Simulation summary

α-CuNb<sub>2</sub>O<sub>6</sub> (010) surface, terminated by a half-occupied layer of Cu over O, O, Nb, O, O, Nb, O, O and Cu, from the bulk band edges / r2SCAN / EA 5.56 eV